Within the Bethe-Salpeter equation (on r2SCAN's bands), tetragonal Hf<sub>3</sub>GeO<sub>8</sub> (I-42m) is found to have a S<sub>1</sub> exciton binding energy (BSE) of 0.781 eV, an E(S<sub>1</sub>) − E(T<sub>1</sub>) of 50.1 meV, a polarization-maximized oscillator strength of the lowest bright excitonic transition of 4.2 per nm³, a total oscillator strength of the lowest bright exciton of 1.41 per nm³, an energy difference ΔE between the first non-dark singlet state and the lowest singlet state of 0.000 meV and an energy of the first bright exciton relative to the lowest singlet exciton of 197 meV. Within the Bethe-Salpeter equation (on r2SCAN's bands), Li2Ti3O7 (P21/m) is found to have a S<sub>1</sub> exciton binding energy (BSE) of 0.870 eV, a polarization-maximized oscillator strength of the lowest bright excitonic transition of 1.21 per nm³, a total oscillator strength of the lowest bright exciton of 0.40 per nm³, an energy difference ΔE between the first non-dark singlet state and the lowest singlet state of 2 meV and an energy of the first bright exciton relative to the lowest singlet exciton of 2 meV. Within the Bethe-Salpeter equation (on r2SCAN's bands), BaSbF5 (Pbcm) is found to have a S<sub>1</sub> exciton binding energy (BSE) of 1.365 eV, an E(S<sub>1</sub>) − E(T<sub>1</sub>) of 1429.8 meV, an energy difference ΔE between the first non-dark singlet state and the lowest singlet state of 0.000 meV and an energy of the first bright exciton relative to the lowest singlet exciton of 0.000 meV. Within the Bethe-Salpeter equation (on r2SCAN's bands), NdBr2Cl (Pm) is found to have a S<sub>1</sub> exciton binding energy (BSE) of 0.560 eV, an E(S<sub>1</sub>) − E(T<sub>1</sub>) of 122.1 meV, a polarization-maximized oscillator strength of the lowest bright excitonic transition of 0.6 per nm³, a total oscillator strength of the lowest bright exciton of 0.21 per nm³, an energy difference ΔE between the first non-dark singlet state and the lowest singlet state of 0.000 meV and an energy of the first bright exciton relative to the lowest singlet exciton of 217 meV. BaSF (C2/m) (gap: HSE06) was studied in the Bethe-Salpeter equation (on r2SCAN's bands), where its S<sub>1</sub> exciton binding energy (BSE) equals 1.666 eV, its energy of the first bright exciton relative to the lowest singlet exciton equals 1286 meV, its energy difference ΔE between the first non-dark singlet state and the lowest singlet state equals 0.000 meV and its E(S<sub>1</sub>) − E(T<sub>1</sub>) equals 674.5 meV. cubic Ca<sub>4</sub>Ta<sub>6</sub>O<sub>19</sub> (I23) was studied in the Bethe-Salpeter equation (on r2SCAN's bands), where its S<sub>1</sub> exciton binding energy (BSE) equals 0.509 eV, its E(S<sub>1</sub>) − E(T<sub>1</sub>) equals 31.8 meV, its polarization-maximized oscillator strength of the lowest bright excitonic transition equals 1.8 per nm³, its total oscillator strength of the lowest bright exciton equals 1.82 per nm³, its energy difference ΔE between the first non-dark singlet state and the lowest singlet state equals 152 meV and its energy of the first bright exciton relative to the lowest singlet exciton equals 152 meV. rhombohedral MgZrO<sub>3</sub> (R3c) was studied in the Bethe-Salpeter equation (on r2SCAN's bands), where its S<sub>1</sub> exciton binding energy (BSE) equals 1.004 eV, its E(S<sub>1</sub>) − E(T<sub>1</sub>) equals 137.2 meV, its polarization-maximized oscillator strength of the lowest bright excitonic transition equals 1.0 per nm³, its total oscillator strength of the lowest bright exciton equals 0.35 per nm³, its energy difference ΔE between the first non-dark singlet state and the lowest singlet state equals 4 meV and its energy of the first bright exciton relative to the lowest singlet exciton equals 4 meV. Within the Bethe-Salpeter equation (on r2SCAN's bands), hexagonal K<sub>2</sub>Si<sub>4</sub>O<sub>9</sub> (P6<sub>3</sub>/m) is found to have a S<sub>1</sub> exciton binding energy (BSE) of 0.906 eV, an energy difference ΔE between the first non-dark singlet state and the lowest singlet state of 249 meV and an energy of the first bright exciton relative to the lowest singlet exciton of 888 meV. Within the Bethe-Salpeter equation (on r2SCAN's bands), rhombohedral BaTiO<sub>3</sub> is found to have a S<sub>1</sub> exciton binding energy (BSE) of 0.539 eV, an energy of the first bright exciton relative to the lowest singlet exciton of 59 meV, an energy difference ΔE between the first non-dark singlet state and the lowest singlet state of 8 meV, a total oscillator strength of the lowest bright exciton of 1.56 per nm³, a polarization-maximized oscillator strength of the lowest bright excitonic transition of 2.3 per nm³ and an E(S<sub>1</sub>) − E(T<sub>1</sub>) of 206.4 meV. Within the Bethe-Salpeter equation (on r2SCAN's bands), Nd4OS4Cl2 (Cmc21) is found to have a S<sub>1</sub> exciton binding energy (BSE) of 0.307 eV, an E(S<sub>1</sub>) − E(T<sub>1</sub>) of 144.4 meV, a polarization-maximized oscillator strength of the lowest bright excitonic transition of 0.43 per nm³, a total oscillator strength of the lowest bright exciton of 0.14 per nm³, an energy difference ΔE between the first non-dark singlet state and the lowest singlet state of 53 meV and an energy of the first bright exciton relative to the lowest singlet exciton of 53 meV. Within the Bethe-Salpeter equation (on r2SCAN's bands), orthorhombic SrSbF<sub>5</sub> (Pbcm) is found to have a S<sub>1</sub> exciton binding energy (BSE) of 1.452 eV, an E(S<sub>1</sub>) − E(T<sub>1</sub>) of 1464.2 meV, a polarization-maximized oscillator strength of the lowest bright excitonic transition of 6.0 per nm³, a total oscillator strength of the lowest bright exciton of 1.99 per nm³, an energy difference ΔE between the first non-dark singlet state and the lowest singlet state of 0.000 meV and an energy of the first bright exciton relative to the lowest singlet exciton of 0.000 meV. CaGe4O9 (C2) was studied in the Bethe-Salpeter equation (on r2SCAN's bands), where its S<sub>1</sub> exciton binding energy (BSE) equals 0.490 eV, its polarization-maximized oscillator strength of the lowest bright excitonic transition equals 1.8 per nm³, its total oscillator strength of the lowest bright exciton equals 0.60 per nm³, its energy difference ΔE between the first non-dark singlet state and the lowest singlet state equals 0.000 meV and its energy of the first bright exciton relative to the lowest singlet exciton equals 0.000 meV. Within the Bethe-Salpeter equation (on r2SCAN's bands), Ruddlesden–Popper Sr<sub>3</sub>Ti<sub>2</sub>O<sub>7</sub> (I4/mmm) is found to have a S<sub>1</sub> exciton binding energy (BSE) of 0.330 eV, an E(S<sub>1</sub>) − E(T<sub>1</sub>) of 11.1 meV, a polarization-maximized oscillator strength of the lowest bright excitonic transition of 0.5 per nm³, a total oscillator strength of the lowest bright exciton of 0.34 per nm³, an energy difference ΔE between the first non-dark singlet state and the lowest singlet state of 2 meV and an energy of the first bright exciton relative to the lowest singlet exciton of 2 meV. monoclinic Y<sub>10</sub>Ta<sub>4</sub>O<sub>25</sub> (Pm) was studied in the Bethe-Salpeter equation (on r2SCAN's bands), where its S<sub>1</sub> exciton binding energy (BSE) equals 0.787 eV, its E(S<sub>1</sub>) − E(T<sub>1</sub>) equals 77.2 meV and its energy difference ΔE between the first non-dark singlet state and the lowest singlet state equals 136 meV. wurtzite-derived ZnSiN<sub>2</sub> (gap: HSE06) was studied in the Bethe-Salpeter equation (on r2SCAN's bands), where its S<sub>1</sub> exciton binding energy (BSE) equals 0.183 eV, its energy of the first bright exciton relative to the lowest singlet exciton equals 0.000 meV, its energy difference ΔE between the first non-dark singlet state and the lowest singlet state equals 0.000 meV, its total oscillator strength of the lowest bright exciton equals 0.27 per nm³ and its polarization-maximized oscillator strength of the lowest bright excitonic transition equals 0.8 per nm³. Ca3V2O8 (C2/m) was studied in the Bethe-Salpeter equation (on r2SCAN's bands), where its S<sub>1</sub> exciton binding energy (BSE) equals 1.945 eV, its E(S<sub>1</sub>) − E(T<sub>1</sub>) equals 312.5 meV, its polarization-maximized oscillator strength of the lowest bright excitonic transition equals 1.76 per nm³, its total oscillator strength of the lowest bright exciton equals 0.59 per nm³, its energy difference ΔE between the first non-dark singlet state and the lowest singlet state equals 0.000 meV and its energy of the first bright exciton relative to the lowest singlet exciton equals 343 meV.